Compound; Case; Theory; Remark; Result
(101) surface of α-cristobalite SiO2 with a single-silanol density of 4.9 nm⁻²; "O atom (in a molecule with no bond to the surface; bonded to C and Si; accepting an H bond from O; one of 3 alike) of intact adsorbed Si(nPr)(OMe)3, coverage 0.61 per nm²"; r2SCAN ΔSCF on r2SCAN+rVV10 geometries; not checked against measurements; "core-level O 1s binding-energy shift (relative to O bonded to C and Si in gaseous Si(nPr)(OMe)3) 0.76 eV; initial-state part of the O 1s shift (relative to O bonded to C and Si in gaseous Si(nPr)(OMe)3) 1.66 eV; final-state (screening) part of the O 1s shift (relative to O bonded to C and Si in gaseous Si(nPr)(OMe)3) -0.90 eV"
amorphous Al2O3 on an amorphous SiO2 substrate; "O atom (bonded to 1 Si at 1.60 Å and 1 Al at 1.76 Å with an angle of 131°; 5.1 Å from the defect's centre; 0.5 Å into the amorphous Al2O3 from the interface) at an O vacancy (charge 0; 2.6 Å into the amorphous Al2O3 from the interface) in a stack"; PBEsol ΔSCF on HSE06 geometries; "atoms' shifts narrowly missed their lab check; one small model of the interface"; "core-level O 1s binding-energy shift (relative to the same atom without the defect) -0.07 eV; initial-state part of the O 1s shift (relative to the same atom without the defect) -0.08 eV; final-state (screening) part of the O 1s shift (relative to the same atom without the defect) 0.01 eV"
amorphous In-Ga-O with In:Ga = 1:5; "O atom (neighbours Ga at 1.89 Å (which has 4 O), Ga at 1.92 Å (4 O), Ga at 1.96 Å (4 O); H at 2.20 Å; 1.86 Å from the defect) at an O vacancy holding one H (charge +1; as H on metal; the missing O was bonded to 3 Ga; nearest metals Ga at 1.8 Å, Ga at 1.9 Å, Ga at 2.2 Å, Ga at 3.6 Å and Ga at 3.8 Å)"; LAK ΔSCF on r2SCAN geometries; "not checked against measurements; a learned potential made the glass; without the cell's charged background, about 0.2 eV higher per unit of positive charge"; core-level O 1s binding-energy shift (relative to its element's mean in the defect-free film) 0.26 eV
amorphous In-Ga-Zn oxide (In:Ga:Zn = 3:2:1); O atom (of those within 4 Å) whose 1s level changes most at interstitial H (charge -1); r2SCAN ΔSCF; "not checked against measurements; a learned potential made the glass; without the cell's charged background, about 0.2 eV higher per unit of positive charge; some sites aren't minima in HSE06; some sites include a lasting rearrangement of the glass; most sites probably have a lower form"; "core-level O 1s binding-energy shift (relative to its element's mean in the defect-free film, mean over 32 sites) -0.23 eV; core-level O 1s binding-energy shift (relative to its element's mean in the defect-free film, lowest of 32 sites) -0.87 eV; core-level O 1s binding-energy shift (relative to its element's mean in the defect-free film, highest of 32 sites) 0.75 eV; core-level O 1s binding-energy shift (relative to its element's mean in the defect-free film, mean over the 7 sites where it's bonded to 2 In and 1 Ga) -0.21 eV; core-level O 1s binding-energy shift (relative to its element's mean in the defect-free film, mean over the 5 sites where it's bonded to 2 In and 2 Ga) -0.03 eV; core-level O 1s binding-energy shift (relative to its element's mean in the defect-free film, mean over the 6 sites where it's bonded to 3 In and 1 Zn) -0.43 eV"
amorphous HfO2 on an amorphous In2O3 substrate; "O atom (bonded to 1 Hf at 2.06 Å and 2 In at 2.08 to 2.12 Å; 2.6 Å from the defect's centre; 0.5 Å into the amorphous HfO2 from the interface) at an O vacancy with added F (charge +1; 2.3 Å into the amorphous HfO2 from the interface) in a stack"; HSE06 ΔSCF; "atoms' shifts narrowly missed their lab check; one small model of the interface"; core-level O 1s binding-energy shift (relative to the same atom without the defect) 0.59 eV
alpha-quartz GeO2; complex formed by a substitutional Hf impurity at the Ge site and a missing O atom, charge +2, atom: O with 3 Ge at 1.87 to 1.93 Å, 1.9 Å from the defect; r2SCAN ΔSCF; such values missed their lab check; "core-level O 1s binding-energy shift (relative to the perfect crystal) 2.38 eV; initial-state part of the O 1s shift (relative to the perfect crystal) 2.69 eV; final-state (screening) part of the O 1s shift (relative to the perfect crystal) -0.31 eV"
bare GaN(10-10) surface; O atom (bonded to O, and to Ga of the surface) of intact adsorbed O2, coverage 1.01 per nm²; HSE06 ΔSCF on r2SCAN+rVV10 geometries; "not checked against measurements; less sure, as electrons probably drifted into a level that the hole pulls down"; core-level O 1s binding-energy shift (relative to O bonded to 2 H in gaseous H2O) -3.94 eV
(2×1)-reconstructed bare diamond(100) surface with unbuckled dimers; "O atom (in C5H7O2; bonded to C, and to C of the surface) of reacted acetylacetone (enol) (split into C5H7O2 (on C) and H (on C)), coverage 0.99 per nm²"; PBEsol ΔSCF on r2SCAN+rVV10 geometries; "not checked against measurements; other products may be lower"; core-level O 1s binding-energy shift (relative to O bonded to C in gaseous Hacac) 0.68 eV
amorphous HfO2 on an amorphous SiO2 substrate; "O atom (bonded to 1 H at 1.01 Å, 1 Si at 1.65 Å and 1 Hf at 2.24 Å; bonded to the added H; 0.2 Å into the amorphous HfO2 from the interface) at interstitial H (charge +1; 0.1 Å into the amorphous SiO2 from the interface) in a stack"; PBEsol ΔSCF on HSE06 geometries; "atoms' shifts narrowly missed their lab check; one small model of the interface"; "core-level O 1s binding-energy shift (relative to the same atom without the defect) 2.36 eV; initial-state part of the O 1s shift (relative to the same atom without the defect) 1.76 eV; final-state (screening) part of the O 1s shift (relative to the same atom without the defect) 0.60 eV"
amorphous In-Ga-Zn-O (In:Ga:Zn = 5:1:6); "O atom (of a hydroxyl; neighbours Zn at 1.98 Å (which has 4 O), Zn at 2.00 Å (4 O), In at 2.20 Å (5 O); H at 1.007 Å; 1.01 Å from the defect) at interstitial H (charge +1; as a hydroxyl; nearest metals Zn at 2.4 Å, Zn at 2.4 Å, In at 2.6 Å, Ga at 2.7 Å and In at 2.9 Å)"; HSE06 ΔSCF on r2SCAN geometries; "a learned potential made the glass; without the cell's charged background, about 0.2 eV higher per unit of positive charge"; core-level O 1s binding-energy shift (relative to its element's mean in the defect-free film) 2.06 eV
SiO2/Si(001) stack; "O atom (bonded to 1 Si at 1.60 Å and 1 Al at 1.68 Å with an angle of 121°; bonded to the added Al; 4.3 Å into the amorphous SiO2 from the interface) at a Si dangling bond (backed by three O) with Al in place of the Si (charge 0; 3.2 Å into the amorphous SiO2 from the interface) in a stack"; r2SCAN ΔSCF on HSE06 geometries; "atoms' shifts narrowly missed their lab check; one small model of the interface"; core-level O 1s binding-energy shift (relative to the same atom without the defect) -0.45 eV
bare Ru(0001) slab; "O atom (bonded to C and Ru, and to Ru of the surface; O-C 1.39 Å, O-Ru 2.08 Å, O-surface Ru 2.04 Å) of intact adsorbed Ru(acac)3, coverage 0.63 per nm²"; r2SCAN ΔSCF on r2SCAN+rVV10 geometries; "not checked against measurements; partly dissociated, with a bond stretched by over 18%"; "core-level O 1s binding-energy shift (relative to O bonded to 2 H in gaseous H2O, after adding the adsorbate-free surface's work function) -3.68 eV; initial-state part of the O 1s shift (relative to O bonded to 2 H in gaseous H2O, after adding the adsorbate-free surface's work function) 1.84 eV; final-state (screening) part of the O 1s shift (relative to O bonded to 2 H in gaseous H2O, after adding the adsorbate-free surface's work function) -5.52 eV"
amorphous Ga-Zn-O with Ga:Zn = 1:5; O atom (neighbours Zn at 1.95 Å (which has 4 O), Zn at 1.96 Å (4 O), Zn at 2.01 Å (4 O), Zn at 2.07 Å (4 O)), defect-free, quenched sample 6; r2SCAN ΔSCF; "not checked against measurements; a learned potential made the glass"; core-level O 1s binding-energy shift (relative to its element's mean in the defect-free film) -0.07 eV
Si4O5N2/Si(001) stack; "O atom (bonded to 2 Si at 1.62 to 1.65 Å with an angle of 168°; 4.4 Å from the defect's centre; 0.5 Å into the amorphous Si4O5N2 from the interface) at an O vacancy with added H (charge 0; spin moment 1 μB; 0.3 Å into the amorphous Si4O5N2 from the interface) in a stack"; PBEsol ΔSCF on HSE06 geometries; "atoms' shifts narrowly missed their lab check; one small model of the interface; the mean of any spin-split line"; core-level O 1s binding-energy shift (relative to the same atom without the defect) -0.02 eV
amorphous In-Zn-O with In:Zn = 2:1; "O atom (neighbours In at 2.10 Å (which has 5 O), In at 2.15 Å (3 O), In at 2.20 Å (6 O); 3.15 Å from the defect) at an O vacancy (charge 0; the missing O was bonded to 3 In; nearest metals In at 1.6 Å, In at 2.0 Å, In at 2.4 Å, Zn at 3.1 Å and In at 3.5 Å)"; HSE06 ΔSCF on r2SCAN geometries; "not checked against measurements; a learned potential made the glass"; core-level O 1s binding-energy shift (relative to its element's mean in the defect-free film) -0.18 eV
hydroxylated α-Al2O3(0001), with 15.3 bridging OH per nm²; "O atom (in a molecule with no bond to the surface; bonded to P; accepting 2 H bonds from O) of intact adsorbed BuPO3H2, coverage 0.73 per nm²"; PBEsol ΔSCF on r2SCAN+rVV10 geometries; not checked against measurements; core-level O 1s binding-energy shift (relative to O bonded to P in gaseous BuPO3H2) -1.52 eV